DFT results

Zirconium on the potassium site in tetragonal KBi2 (I4_1/amd) (doped at 1 in 8, biaxially strained by +3.6% in the (001) plane) was studied in GGA-PBEsol, where its N(E) within ~0.4 eV of EF equals 0.502 states/eV per atom.